DFT results

HSE06 predicts that Hg on Ga's site in zinc-blende GaP (space group F-43m) (net spin 1 μB at charge 0 and 0 μB at charge -1) (remark: depends on the cell's size; such values missed their lab check) has a spectral width of the emission at T = 0 K (e⁻ capture, initial q = 0) of 0.11 eV.